Relaxed structures from a DFT study of these cases:
- a 2-atom Re cluster on Si(111), with one CH3 on each top Si atom
- a single Re adatom on Si(111), with one CH3 on each top Si atom
- a 3-atom Re cluster on Si(111), with one CH3 on each top Si atom
- a 4-atom Re cluster on Si(111), with one CH3 on each top Si atom
- a 5-atom Re cluster on Si(111), with one CH3 on each top Si atom
- a 6-atom Re cluster on Si(111), with one CH3 on each top Si atom

They can include metastable forms and reference structures, such as a clean host or a free molecule. Learned potentials proposed many of the starting structures, and made any amorphous part.

A slab (C9H36Re3Si54, net moment 1 μB), relaxed in r2SCAN+rVV10 with the first 27 atoms held:
102
Lattice="11.531 0 0 -5.7655 9.9861 0 0 0 29.4" pbc="T T F"
H 1.919 1.111 2
H 5.762 1.111 2
H 9.606 1.111 2
H -0.003 4.44 2
H 3.841 4.44 2
H 7.684 4.44 2
H -1.925 7.769 2
H 1.919 7.769 2
H 5.762 7.769 2
Si 1.919 1.111 3.496
Si 5.762 1.111 3.496
Si 9.606 1.111 3.496
Si -0.003 4.44 3.496
Si 3.841 4.44 3.496
Si 7.684 4.44 3.496
Si -1.925 7.769 3.496
Si 1.919 7.769 3.496
Si 5.762 7.769 3.496
Si 3.841 0.002 4.28
Si 7.684 0.002 4.28
Si 11.528 0.002 4.28
Si 1.919 3.33 4.28
Si 5.762 3.33 4.28
Si 9.606 3.33 4.28
Si -0.003 6.659 4.28
Si 3.841 6.659 4.28
Si 7.684 6.659 4.28
Si 3.84 0.002 6.633
Si 7.681 0.003 6.634
Si 11.522 0.003 6.633
Si 1.917 3.335 6.633
Si 5.765 3.334 6.631
Si 9.6 3.335 6.631
Si -0.006 6.661 6.634
Si 3.838 6.661 6.634
Si 7.681 6.654 6.63
Si -0.011 2.227 7.416
Si 3.841 2.226 7.416
Si 7.681 2.223 7.429
Si -1.929 5.553 7.428
Si 1.914 5.554 7.428
Si 5.756 5.552 7.428
Si -3.853 8.874 7.412
Si -0.007 8.881 7.428
Si 3.834 8.88 7.428
Si -0.03 2.241 9.767
Si 3.86 2.241 9.767
Si 7.681 2.228 9.783
Si -1.931 5.554 9.782
Si 1.914 5.557 9.782
Si 5.758 5.552 9.782
Si -3.855 8.853 9.761
Si -0.007 8.884 9.781
Si 3.833 8.883 9.781
Si 1.912 1.114 10.458
Si 5.761 1.114 10.586
Si 9.596 1.113 10.585
Si 7.678 4.446 10.584
Si -0.008 4.454 10.587
Si 3.831 4.452 10.588
Si -1.927 7.774 10.582
Si 1.91 7.775 10.585
Si 5.747 7.771 10.584
C 1.907 1.081 12.387
C 5.772 1.117 12.489
C 9.603 1.116 12.489
C 3.826 4.436 12.489
C 7.672 4.443 12.487
C -0.03 4.466 12.488
C -1.945 7.782 12.486
C 1.904 7.772 12.487
C 5.739 7.75 12.486
H 2.554 0.247 12.717
H 0.857 0.936 12.723
H 2.313 2.069 12.735
H 6.394 0.306 12.873
H 10.191 0.288 12.89
H 4.772 0.992 12.913
H 8.59 1.02 12.884
H 10.026 2.042 12.884
H 6.171 2.056 12.876
H 4.43 3.617 12.883
H 8.289 3.632 12.879
H 0.585 3.673 12.922
H -1.044 4.336 12.869
H 2.817 4.318 12.892
H 6.661 4.313 12.877
H 0.351 5.414 12.872
H 4.231 5.367 12.888
H 8.064 5.381 12.881
H 2.499 6.947 12.882
H 6.36 6.94 12.871
H -1.351 6.958 12.885
H 4.726 7.603 12.866
H -2.959 7.678 12.878
H 0.89 7.668 12.877
H -1.529 8.709 12.885
H 2.319 8.701 12.882
H 6.114 8.682 12.914
Re 1.896 1.285 14.67
Re 1.027 2.178 16.634
Re 2.826 1.044 16.83

A slab (C9H36Re3Si54, net moment 1 μB), relaxed in r2SCAN+rVV10 with the first 27 atoms held:
102
Lattice="11.531 0 0 -5.7655 9.9861 0 0 0 29.4" pbc="T T F"
H 1.919 1.111 2
H 5.762 1.111 2
H 9.606 1.111 2
H -0.003 4.44 2
H 3.841 4.44 2
H 7.684 4.44 2
H -1.925 7.769 2
H 1.919 7.769 2
H 5.762 7.769 2
Si 1.919 1.111 3.496
Si 5.762 1.111 3.496
Si 9.606 1.111 3.496
Si -0.003 4.44 3.496
Si 3.841 4.44 3.496
Si 7.684 4.44 3.496
Si -1.925 7.769 3.496
Si 1.919 7.769 3.496
Si 5.762 7.769 3.496
Si 3.841 0.002 4.28
Si 7.684 0.002 4.28
Si 11.528 0.002 4.28
Si 1.919 3.33 4.28
Si 5.762 3.33 4.28
Si 9.606 3.33 4.28
Si -0.003 6.659 4.28
Si 3.841 6.659 4.28
Si 7.684 6.659 4.28
Si -0.001 0.004 6.631
Si 3.834 0.006 6.63
Si 7.683 0.006 6.633
Si 1.915 3.325 6.63
Si 5.76 3.332 6.634
Si 9.603 3.331 6.633
Si -0.009 6.659 6.633
Si 3.839 6.659 6.633
Si 7.681 6.66 6.634
Si -0.009 2.223 7.428
Si 3.836 2.224 7.429
Si 7.679 2.225 7.428
Si 1.913 5.545 7.414
Si -1.931 5.551 7.427
Si 5.758 5.551 7.428
Si -3.85 8.88 7.428
Si -0.012 8.885 7.413
Si 3.841 8.882 7.418
Si -0.007 2.223 9.782
Si 3.835 2.226 9.783
Si 7.68 2.229 9.781
Si 1.912 5.524 9.764
Si -1.933 5.552 9.78
Si 5.758 5.554 9.782
Si -3.851 8.885 9.781
Si -0.03 8.899 9.763
Si 3.86 8.897 9.77
Si 1.91 7.771 10.459
Si 1.912 1.117 10.584
Si 5.757 1.125 10.585
Si 9.597 1.124 10.587
Si -0.018 4.442 10.584
Si 3.838 4.445 10.586
Si 7.676 4.446 10.584
Si -1.934 7.77 10.581
Si 5.762 7.77 10.586
C 1.871 7.769 12.388
C 1.905 1.111 12.487
C 5.736 1.135 12.488
C 9.591 1.11 12.489
C -0.026 4.423 12.487
C 3.818 4.448 12.488
C 7.67 4.444 12.488
C -1.924 7.771 12.486
C 5.776 7.772 12.488
H 2.515 6.923 12.737
H 0.827 7.63 12.717
H 2.272 8.756 12.73
H 2.519 0.298 12.877
H 6.357 0.345 12.916
H 10.186 0.285 12.885
H 0.894 0.983 12.876
H 4.723 0.999 12.869
H 8.58 1.004 12.888
H 2.3 2.048 12.884
H 10.005 2.038 12.887
H 6.111 2.085 12.872
H 0.58 3.601 12.871
H 4.429 3.635 12.885
H 8.264 3.616 12.881
H -1.04 4.295 12.868
H 2.806 4.32 12.877
H 6.656 4.343 12.878
H 0.37 5.347 12.914
H 4.209 5.382 12.897
H 8.088 5.372 12.882
H -1.33 6.944 12.881
H 6.404 6.965 12.87
H 4.779 7.635 12.917
H -2.935 7.666 12.882
H -1.508 8.7 12.881
H 6.168 8.714 12.875
Re 2.127 7.828 14.671
Re 3.498 8.002 16.518
Re 1.414 7.762 16.939

A slab (C9H36Re3Si54, net moment 1 μB), relaxed in r2SCAN+rVV10 with the first 27 atoms held:
102
Lattice="11.531 0 0 -5.7655 9.9861 0 0 0 29.4" pbc="T T F"
H 1.919 1.111 2
H 5.762 1.111 2
H 9.606 1.111 2
H -0.003 4.44 2
H 3.841 4.44 2
H 7.684 4.44 2
H -1.925 7.769 2
H 1.919 7.769 2
H 5.762 7.769 2
Si 1.919 1.111 3.496
Si 5.762 1.111 3.496
Si 9.606 1.111 3.496
Si -0.003 4.44 3.496
Si 3.841 4.44 3.496
Si 7.684 4.44 3.496
Si -1.925 7.769 3.496
Si 1.919 7.769 3.496
Si 5.762 7.769 3.496
Si 3.841 0.002 4.28
Si 7.684 0.002 4.28
Si 11.528 0.002 4.28
Si 1.919 3.33 4.28
Si 5.762 3.33 4.28
Si 9.606 3.33 4.28
Si -0.003 6.659 4.28
Si 3.841 6.659 4.28
Si 7.684 6.659 4.28
Si 3.84 0.001 6.629
Si 7.681 0.001 6.628
Si 11.53 0 6.629
Si -1.924 3.333 6.628
Si 1.923 3.332 6.627
Si 5.756 3.334 6.625
Si -0.004 6.659 6.629
Si 3.839 6.655 6.626
Si 7.684 6.66 6.629
Si 0.002 2.222 7.405
Si 3.841 2.219 7.416
Si 7.678 2.226 7.398
Si 1.917 5.549 7.416
Si -1.926 5.551 7.416
Si 5.761 5.551 7.414
Si -3.846 8.878 7.417
Si -0.004 8.877 7.416
Si 3.839 8.874 7.405
Si 7.657 2.237 9.744
Si 0.021 2.232 9.753
Si 3.839 2.221 9.766
Si 1.919 5.547 9.766
Si -1.925 5.551 9.766
Si 5.759 5.551 9.764
Si 3.84 8.85 9.753
Si -3.844 8.878 9.767
Si -0.004 8.876 9.767
Si 9.599 1.113 10.433
Si 1.925 1.105 10.57
Si 5.758 1.106 10.56
Si -0.005 4.444 10.563
Si 3.841 4.439 10.561
Si 7.683 4.448 10.56
Si -1.925 7.768 10.563
Si 1.913 7.764 10.564
Si 5.77 7.766 10.564
C 9.584 1.152 12.359
C 1.956 1.112 12.47
C 5.777 1.113 12.464
C -0.01 4.436 12.468
C 3.837 4.438 12.465
C 7.66 4.465 12.464
C 1.913 7.744 12.468
C -1.924 7.768 12.467
C 5.758 7.765 12.466
H 10.323 0.366 12.698
H 8.559 0.927 12.726
H 9.911 2.164 12.674
H 2.588 0.306 12.849
H 6.643 4.359 12.842
H 8.06 5.407 12.845
H 2.507 6.912 12.849
H 6.373 0.29 12.863
H 0.965 0.977 12.913
H 4.766 1.008 12.863
H 6.191 2.044 12.856
H 2.353 2.054 12.853
H 0.562 3.597 12.87
H 4.443 3.621 12.859
H 8.256 3.659 12.897
H 2.824 4.319 12.853
H -1.026 4.362 12.863
H 0.427 5.356 12.861
H 4.239 5.373 12.859
H -1.339 6.935 12.859
H 6.356 6.941 12.859
H 0.898 7.634 12.854
H -2.938 7.681 12.86
H 4.745 7.655 12.857
H -1.494 8.691 12.859
H 2.327 8.66 12.895
H 6.163 8.691 12.878
Re 9.828 0.989 14.61
Re 4.233 9.718 16.56
Re -0.87 1.758 16.686

A slab (C9H36Re3Si54, net moment 1 μB), relaxed in r2SCAN+rVV10 with the first 27 atoms held:
102
Lattice="11.531 0 0 -5.7655 9.9861 0 0 0 29.4" pbc="T T F"
H 1.919 1.111 2
H 5.762 1.111 2
H 9.606 1.111 2
H -0.003 4.44 2
H 3.841 4.44 2
H 7.684 4.44 2
H -1.925 7.769 2
H 1.919 7.769 2
H 5.762 7.769 2
Si 1.919 1.111 3.496
Si 5.762 1.111 3.496
Si 9.606 1.111 3.496
Si -0.003 4.44 3.496
Si 3.841 4.44 3.496
Si 7.684 4.44 3.496
Si -1.925 7.769 3.496
Si 1.919 7.769 3.496
Si 5.762 7.769 3.496
Si 3.841 0.002 4.28
Si 7.684 0.002 4.28
Si 11.528 0.002 4.28
Si 1.919 3.33 4.28
Si 5.762 3.33 4.28
Si 9.606 3.33 4.28
Si -0.003 6.659 4.28
Si 3.841 6.659 4.28
Si 7.684 6.659 4.28
Si 0.001 0.004 6.629
Si 3.845 0.003 6.628
Si 7.681 0.005 6.625
Si -1.924 3.331 6.629
Si 1.92 3.33 6.629
Si 5.763 3.326 6.626
Si -3.844 6.658 6.629
Si -0.003 6.659 6.629
Si 3.839 6.658 6.628
Si -0.003 2.223 7.415
Si 3.84 2.22 7.415
Si 7.685 2.222 7.415
Si -1.923 5.549 7.418
Si 1.918 5.549 7.416
Si 5.763 5.545 7.404
Si -3.841 8.879 7.412
Si -0.001 8.877 7.415
Si 3.838 8.882 7.399
Si 3.808 8.895 9.746
Si -0.003 2.224 9.764
Si 3.84 2.217 9.764
Si 7.679 2.222 9.764
Si 1.915 5.548 9.766
Si 5.759 5.523 9.752
Si -1.925 5.551 9.768
Si -3.83 8.886 9.763
Si -0.01 8.879 9.764
Si 5.745 7.769 10.445
Si 1.916 1.118 10.563
Si 5.761 1.11 10.562
Si 9.605 1.121 10.559
Si -0.005 4.44 10.563
Si 3.833 4.435 10.56
Si 7.69 4.438 10.561
Si -1.92 7.764 10.574
Si 1.909 7.765 10.559
C 5.765 7.788 12.376
C 1.929 1.128 12.467
C 5.769 1.111 12.465
C 9.604 1.129 12.463
C 0.005 4.439 12.468
C 3.845 4.426 12.466
C 7.687 4.432 12.464
C -1.845 7.77 12.471
C 1.954 7.771 12.463
H 6.472 6.962 12.664
H 6.173 8.784 12.668
H 2.375 2.051 12.845
H 9.992 2.076 12.844
H 4.433 3.59 12.848
H 8.287 3.606 12.849
H 2.551 6.94 12.843
H -1.211 6.956 12.829
H 4.759 7.621 12.804
H -1.426 8.706 12.843
H 2.386 8.698 12.844
H 2.5 0.29 12.874
H 6.375 0.29 12.854
H 10.228 0.332 12.875
H 4.76 0.997 12.866
H 8.595 0.997 12.858
H 0.918 1.06 12.876
H 6.181 2.044 12.853
H 0.584 3.599 12.855
H 2.833 4.332 12.863
H 6.676 4.319 12.861
H -1.007 4.363 12.869
H 4.276 5.343 12.874
H 0.447 5.358 12.857
H 8.097 5.357 12.878
H 0.951 7.676 12.884
H -2.823 7.646 12.952
Re 6.371 7.791 14.585
Re -4.051 8.876 16.348
Re 7.426 6.745 16.403

A slab (C9H36Re3Si54, net moment 1 μB), relaxed in r2SCAN+rVV10 with the first 27 atoms held:
102
Lattice="11.531 0 0 -5.7655 9.9861 0 0 0 29.4" pbc="T T F"
H 1.919 1.111 2
H 5.762 1.111 2
H 9.606 1.111 2
H -0.003 4.44 2
H 3.841 4.44 2
H 7.684 4.44 2
H -1.925 7.769 2
H 1.919 7.769 2
H 5.762 7.769 2
Si 1.919 1.111 3.496
Si 5.762 1.111 3.496
Si 9.606 1.111 3.496
Si -0.003 4.44 3.496
Si 3.841 4.44 3.496
Si 7.684 4.44 3.496
Si -1.925 7.769 3.496
Si 1.919 7.769 3.496
Si 5.762 7.769 3.496
Si 3.841 0.002 4.28
Si 7.684 0.002 4.28
Si 11.528 0.002 4.28
Si 1.919 3.33 4.28
Si 5.762 3.33 4.28
Si 9.606 3.33 4.28
Si -0.003 6.659 4.28
Si 3.841 6.659 4.28
Si 7.684 6.659 4.28
Si 3.838 0.001 6.628
Si 11.529 0.001 6.628
Si -1.918 3.333 6.624
Si 1.917 3.333 6.626
Si 5.763 3.332 6.628
Si -0.003 6.654 6.625
Si 3.841 6.659 6.628
Si 7.684 6.659 6.628
Si 1.921 9.985 6.627
Si -0.001 2.22 7.415
Si 3.838 2.223 7.407
Si 7.691 2.222 7.397
Si -1.926 5.549 7.415
Si 1.92 5.551 7.415
Si 5.763 5.55 7.416
Si -3.847 8.877 7.416
Si -0.004 8.872 7.402
Si 3.843 8.877 7.415
Si 7.715 2.235 9.742
Si -0.003 8.85 9.749
Si 0.003 2.222 9.763
Si 3.822 2.233 9.757
Si -1.921 5.549 9.764
Si 1.919 5.548 9.765
Si 5.763 5.551 9.765
Si -3.847 8.878 9.765
Si 3.845 8.876 9.764
Si 5.775 1.111 10.436
Si 1.916 1.105 10.569
Si 9.617 1.107 10.558
Si -0.001 4.439 10.561
Si 3.843 4.447 10.564
Si 7.685 4.445 10.559
Si -1.931 7.765 10.564
Si 1.926 7.767 10.56
Si 5.765 7.768 10.562
C 5.796 1.109 12.366
C 1.902 1.112 12.47
C 9.624 1.113 12.462
C -0.004 4.441 12.464
C 7.677 4.423 12.463
C 3.823 4.462 12.467
C -1.946 7.739 12.465
C 1.908 7.779 12.465
C 5.759 7.766 12.465
H 6.429 0.271 12.715
H 4.715 0.962 12.672
H 6.186 2.087 12.716
H 10.236 0.297 12.849
H 0.884 1.009 12.849
H 10.032 2.048 12.85
H 2.806 4.348 12.848
H -2.959 7.581 12.837
H 2.493 0.294 12.888
H 8.621 0.995 12.877
H 2.313 2.04 12.874
H 0.609 3.63 12.86
H 8.281 3.602 12.854
H 4.418 3.653 12.899
H -1.016 4.316 12.854
H 6.665 4.31 12.857
H 0.39 5.381 12.855
H 4.221 5.403 12.851
H 8.083 5.353 12.865
H -1.32 6.933 12.851
H 2.491 6.948 12.866
H 6.347 6.936 12.859
H 0.892 7.689 12.854
H 4.744 7.669 12.853
H -1.587 8.673 12.907
H 2.336 8.702 12.862
H 6.182 8.691 12.861
Re 5.383 1.088 14.608
Re 4.488 2.081 16.529
Re -0.906 9.967 16.619

A slab (C9H36Re3Si54, net moment 1 μB), relaxed in r2SCAN+rVV10 with the first 27 atoms held:
102
Lattice="11.531 0 0 -5.7655 9.9861 0 0 0 29.4" pbc="T T F"
H 1.919 1.111 2
H 5.762 1.111 2
H 9.606 1.111 2
H -0.003 4.44 2
H 3.841 4.44 2
H 7.684 4.44 2
H -1.925 7.769 2
H 1.919 7.769 2
H 5.762 7.769 2
Si 1.919 1.111 3.496
Si 5.762 1.111 3.496
Si 9.606 1.111 3.496
Si -0.003 4.44 3.496
Si 3.841 4.44 3.496
Si 7.684 4.44 3.496
Si -1.925 7.769 3.496
Si 1.919 7.769 3.496
Si 5.762 7.769 3.496
Si 3.841 0.002 4.28
Si 7.684 0.002 4.28
Si 11.528 0.002 4.28
Si 1.919 3.33 4.28
Si 5.762 3.33 4.28
Si 9.606 3.33 4.28
Si -0.003 6.659 4.28
Si 3.841 6.659 4.28
Si 7.684 6.659 4.28
Si 3.844 -0.001 6.627
Si 7.685 0.001 6.628
Si 11.525 0.001 6.627
Si 1.92 3.333 6.627
Si 5.768 3.331 6.625
Si 9.603 3.333 6.625
Si -0.002 6.659 6.628
Si 3.841 6.659 6.628
Si 7.684 6.652 6.624
Si -0.006 2.224 7.403
Si 3.846 2.221 7.403
Si 7.686 2.219 7.416
Si 5.762 5.548 7.415
Si -1.923 5.55 7.415
Si 1.92 5.55 7.416
Si -3.847 8.871 7.398
Si -0.001 8.877 7.415
Si 3.84 8.877 7.415
Si -0.024 2.235 9.749
Si -3.846 8.848 9.743
Si 3.867 2.233 9.75
Si 7.687 2.221 9.765
Si -1.925 5.548 9.764
Si 1.921 5.55 9.765
Si 5.764 5.546 9.764
Si 0.002 8.876 9.764
Si 3.841 8.876 9.764
Si 1.92 1.107 10.434
Si 5.771 1.105 10.563
Si 9.605 1.106 10.562
Si 0 4.447 10.563
Si 3.841 4.444 10.565
Si 7.686 4.439 10.561
Si -1.917 7.767 10.558
Si 1.921 7.767 10.561
Si 5.758 7.764 10.56
C 1.919 1.072 12.363
C 5.787 1.112 12.466
C 9.617 1.113 12.466
C 3.843 4.433 12.468
C 7.688 4.439 12.464
C -0.016 4.463 12.465
C 5.754 7.744 12.463
C -1.93 7.779 12.463
C 1.92 7.768 12.465
H 2.562 0.235 12.696
H 0.868 0.933 12.7
H 2.332 2.062 12.711
H 6.403 0.297 12.85
H -1.03 4.338 12.849
H 0.369 5.411 12.846
H 6.368 6.928 12.848
H 4.74 7.604 12.844
H 10.203 0.284 12.867
H 4.788 0.996 12.893
H 8.604 1.021 12.862
H 6.195 2.049 12.851
H 10.043 2.039 12.859
H 4.447 3.613 12.863
H 8.3 3.625 12.855
H 0.598 3.67 12.9
H 2.836 4.317 12.874
H 6.677 4.316 12.857
H 4.252 5.364 12.862
H 8.087 5.376 12.855
H 2.51 6.939 12.86
H -1.337 6.953 12.861
H -2.944 7.677 12.856
H 0.906 7.671 12.856
H -1.51 8.705 12.86
H 2.341 8.695 12.857
H 6.136 8.673 12.892
Re 1.915 1.309 14.631
Re 1.065 2.256 16.581
Re 2.868 1.13 16.787

A slab (C9H36Re3Si54, net moment 3 μB), relaxed in r2SCAN+rVV10 with the first 27 atoms held:
102
Lattice="11.531 0 0 -5.7655 9.9861 0 0 0 29.4" pbc="T T F"
H 1.919 1.111 2
H 5.762 1.111 2
H 9.606 1.111 2
H -0.003 4.44 2
H 3.841 4.44 2
H 7.684 4.44 2
H -1.925 7.769 2
H 1.919 7.769 2
H 5.762 7.769 2
Si 1.919 1.111 3.496
Si 5.762 1.111 3.496
Si 9.606 1.111 3.496
Si -0.003 4.44 3.496
Si 3.841 4.44 3.496
Si 7.684 4.44 3.496
Si -1.925 7.769 3.496
Si 1.919 7.769 3.496
Si 5.762 7.769 3.496
Si 3.841 0.002 4.28
Si 7.684 0.002 4.28
Si 11.528 0.002 4.28
Si 1.919 3.33 4.28
Si 5.762 3.33 4.28
Si 9.606 3.33 4.28
Si -0.003 6.659 4.28
Si 3.841 6.659 4.28
Si 7.684 6.659 4.28
Si 11.528 0.001 6.634
Si -1.927 3.337 6.625
Si 1.928 3.335 6.621
Si 5.748 3.324 6.616
Si 0.004 6.66 6.628
Si 3.846 6.67 6.631
Si 7.685 6.658 6.63
Si -1.93 9.972 6.638
Si 1.919 9.983 6.633
Si 0.005 2.231 7.386
Si 3.835 2.207 7.412
Si 7.671 2.226 7.382
Si 5.763 5.539 7.394
Si -1.919 5.555 7.411
Si 1.93 5.553 7.407
Si -3.858 8.87 7.438
Si 0.001 8.872 7.427
Si 3.843 8.886 7.443
Si 0.034 2.259 9.725
Si 7.645 2.259 9.721
Si 5.748 5.547 9.734
Si 3.836 2.204 9.762
Si -1.914 5.562 9.76
Si 1.943 5.566 9.753
Si -3.864 8.863 9.801
Si 0.012 8.865 9.783
Si 3.843 8.907 9.814
Si 9.603 1.198 10.437
Si 3.845 4.423 10.544
Si 0.02 4.466 10.547
Si 7.688 4.465 10.542
Si 1.909 1.104 10.56
Si 5.762 1.101 10.55
Si 5.735 7.735 10.595
Si -1.923 7.772 10.575
Si 1.946 7.765 10.606
C 9.546 1.433 12.337
C 3.881 4.366 12.448
C 7.794 4.407 12.447
C 1.841 1.123 12.461
C 5.716 1.056 12.452
C 0.079 4.476 12.454
C 5.722 7.37 12.475
C 1.952 7.603 12.505
C -1.942 7.759 12.479
H 9.503 2.481 12.62
H 5.886 6.296 12.568
H 8.626 0.931 12.682
H 10.511 0.978 12.72
H 1.469 6.652 12.74
H 1.157 0.354 12.836
H 4.933 0.37 12.781
H 1.486 2.085 12.834
H 3.261 3.549 12.823
H 4.897 4.206 12.814
H 8.837 4.318 12.755
H 1.11 4.419 12.805
H -0.355 5.397 12.848
H 6.65 0.69 12.882
H 2.823 0.941 12.9
H 5.503 2.036 12.88
H -0.459 3.638 12.896
H 7.242 3.561 12.863
H 3.511 5.29 12.906
H 7.414 5.318 12.905
H -2.542 6.929 12.856
H -0.932 7.664 12.883
H 6.562 7.883 12.95
H 1.317 8.392 12.92
H -2.378 8.681 12.867
Re 3.874 7.831 13.356
Re 4.049 9.87 14.244
H 2.978 7.072 14.516
H 4.871 7.331 14.821
Re 5.283 8.869 15.798

A slab (C9H36Re3Si54, net moment 1 μB), relaxed in r2SCAN+rVV10 with the first 27 atoms held:
102
Lattice="11.531 0 0 -5.7655 9.9861 0 0 0 29.4" pbc="T T F"
H 1.919 1.111 2
H 5.762 1.111 2
H 9.606 1.111 2
H -0.003 4.44 2
H 3.841 4.44 2
H 7.684 4.44 2
H -1.925 7.769 2
H 1.919 7.769 2
H 5.762 7.769 2
Si 1.919 1.111 3.496
Si 5.762 1.111 3.496
Si 9.606 1.111 3.496
Si -0.003 4.44 3.496
Si 3.841 4.44 3.496
Si 7.684 4.44 3.496
Si -1.925 7.769 3.496
Si 1.919 7.769 3.496
Si 5.762 7.769 3.496
Si 3.841 0.002 4.28
Si 7.684 0.002 4.28
Si 11.528 0.002 4.28
Si 1.919 3.33 4.28
Si 5.762 3.33 4.28
Si 9.606 3.33 4.28
Si -0.003 6.659 4.28
Si 3.841 6.659 4.28
Si 7.684 6.659 4.28
Si 3.839 0.003 6.631
Si 7.682 0.003 6.633
Si 11.525 0.003 6.631
Si 1.917 3.333 6.631
Si 5.763 3.333 6.631
Si 9.601 3.333 6.631
Si -0.005 6.661 6.633
Si 3.838 6.66 6.633
Si 7.681 6.657 6.631
Si -0.01 2.225 7.419
Si 3.84 2.225 7.417
Si 7.68 2.223 7.428
Si -1.929 5.552 7.427
Si 1.914 5.552 7.427
Si 5.757 5.552 7.428
Si -3.852 8.877 7.417
Si -0.008 8.881 7.427
Si 3.836 8.881 7.427
Si -0.01 2.228 9.767
Si 3.841 2.228 9.765
Si 7.679 2.224 9.781
Si -1.929 5.556 9.78
Si 1.915 5.554 9.78
Si 5.756 5.555 9.782
Si -3.851 8.879 9.765
Si -0.008 8.884 9.78
Si 3.836 8.884 9.78
Si 1.914 1.117 10.537
Si 5.753 1.118 10.577
Si 9.602 1.118 10.576
Si -0.01 4.444 10.574
Si 3.832 4.442 10.577
Si 7.677 4.446 10.575
Si -1.934 7.777 10.576
Si 1.912 7.775 10.576
Si 5.758 7.777 10.576
C 1.914 1.108 12.43
C 5.742 1.121 12.484
C 9.605 1.119 12.483
C -0.018 4.437 12.483
C 3.825 4.43 12.484
C 7.673 4.444 12.482
C -1.945 7.778 12.483
C 1.906 7.771 12.482
C 5.757 7.778 12.484
H 2.531 0.298 12.826
H 0.908 0.977 12.832
H 2.304 2.043 12.837
H 6.344 0.3 12.877
H 10.226 0.311 12.876
H 4.727 1.014 12.874
H 8.594 0.994 12.877
H 6.154 2.055 12.871
H 10.006 2.059 12.868
H 0.579 3.609 12.875
H 4.446 3.618 12.868
H 8.286 3.628 12.871
H -1.036 4.327 12.863
H 2.816 4.288 12.876
H 6.661 4.321 12.87
H 0.394 5.367 12.879
H 4.213 5.37 12.881
H 8.072 5.382 12.871
H -1.331 6.965 12.875
H 2.521 6.958 12.872
H 6.368 6.96 12.871
H 0.893 7.642 12.868
H -2.959 7.653 12.866
H 4.744 7.658 12.873
H -1.554 8.718 12.876
H 2.299 8.71 12.875
H 6.161 8.716 12.876
Re 0.553 2.277 15.814
Re 1.194 0.068 16.002
Re 2.656 1.87 16.049

A slab (C9H36Re3Si54, net moment 1 μB), relaxed in r2SCAN+rVV10 with the first 27 atoms held:
102
Lattice="11.531 0 0 -5.7655 9.9861 0 0 0 29.4" pbc="T T F"
H 1.919 1.111 2
H 5.762 1.111 2
H 9.606 1.111 2
H -0.003 4.44 2
H 3.841 4.44 2
H 7.684 4.44 2
H -1.925 7.769 2
H 1.919 7.769 2
H 5.762 7.769 2
Si 1.919 1.111 3.496
Si 5.762 1.111 3.496
Si 9.606 1.111 3.496
Si -0.003 4.44 3.496
Si 3.841 4.44 3.496
Si 7.684 4.44 3.496
Si -1.925 7.769 3.496
Si 1.919 7.769 3.496
Si 5.762 7.769 3.496
Si 3.841 0.002 4.28
Si 7.684 0.002 4.28
Si 11.528 0.002 4.28
Si 1.919 3.33 4.28
Si 5.762 3.33 4.28
Si 9.606 3.33 4.28
Si -0.003 6.659 4.28
Si 3.841 6.659 4.28
Si 7.684 6.659 4.28
Si 3.841 0.001 6.628
Si 7.684 0.002 6.63
Si 11.527 0.001 6.628
Si 1.919 3.331 6.628
Si 5.764 3.332 6.628
Si 9.604 3.331 6.628
Si -0.003 6.659 6.63
Si 3.84 6.659 6.63
Si 7.683 6.656 6.627
Si -0.006 2.223 7.406
Si 3.844 2.223 7.405
Si 7.684 2.22 7.415
Si -1.925 5.55 7.414
Si 1.918 5.549 7.414
Si 5.761 5.55 7.415
Si -3.847 8.874 7.405
Si -0.004 8.878 7.414
Si 3.84 8.878 7.414
Si -0.006 2.222 9.753
Si 3.844 2.223 9.751
Si 7.683 2.22 9.767
Si 1.919 5.55 9.766
Si -1.925 5.551 9.766
Si 5.76 5.55 9.768
Si -3.847 8.875 9.751
Si -0.004 8.879 9.766
Si 3.84 8.879 9.765
Si 1.92 1.111 10.517
Si 5.759 1.113 10.554
Si 9.608 1.112 10.552
Si -0.003 4.438 10.551
Si 3.838 4.437 10.555
Si 7.684 4.44 10.552
Si -1.927 7.771 10.553
Si 1.918 7.769 10.553
Si 5.764 7.771 10.553
C 1.926 1.103 12.411
C 5.752 1.117 12.462
C 9.615 1.116 12.46
C -0.007 4.432 12.46
C 3.834 4.425 12.462
C 7.683 4.44 12.46
C -1.935 7.775 12.46
C 1.916 7.768 12.46
C 5.766 7.774 12.462
H 2.542 0.293 12.806
H 0.919 0.973 12.814
H 2.317 2.039 12.816
H 6.165 2.05 12.849
H 10.018 2.055 12.844
H 4.453 3.611 12.847
H -1.026 4.325 12.841
H 6.67 4.319 12.849
H 0.903 7.643 12.848
H -2.95 7.654 12.845
H 6.352 0.294 12.856
H 10.234 0.308 12.855
H 4.737 1.011 12.852
H 8.605 0.993 12.856
H 0.588 3.603 12.852
H 8.293 3.623 12.85
H 2.825 4.285 12.854
H 0.406 5.362 12.857
H 4.225 5.364 12.86
H 8.085 5.377 12.85
H -1.324 6.961 12.854
H 2.528 6.953 12.851
H 6.374 6.955 12.851
H 4.753 7.657 12.851
H -1.541 8.714 12.853
H 2.313 8.706 12.852
H 6.172 8.71 12.855
Re 0.523 2.308 15.764
Re 1.158 0.102 15.995
Re 2.622 1.904 16.028
